Calculated properties

DFT (r2SCAN) run on PdGe₂ (space group Pnnm) finished: density of states within about 0.2 eV of the Fermi energy = 0.328 states/eV per atom, intraband plasma frequency ω_p (isotropic average) = 5.191 eV, product of resistivity and electron mean free path, averaged over directions = 14.17 10⁻¹⁶ Ω m²
r2SCAN+SOC run on LaRu2SiAs (space group I4mm) finished: density of states within about 0.2 eV of the Fermi energy = 0.423 states/eV per atom
PBEsol+SOC run on Rb₂RuClBr₅ (space group I4mm) finished: density of states within about 0.2 eV of the Fermi energy = 0.580 states/eV per atom, largest local spin magnetic moment μ_spin = 1.338 Bohr magnetons, highest atom-resolved orbital moment m_L in absolute value = 0.228 Bohr magnetons
hybrid DFT (HSE06) run on Zr₂P₂O (space group C2/m) finished: density of states within about 0.2 eV of the Fermi energy = 0.104 states/eV per atom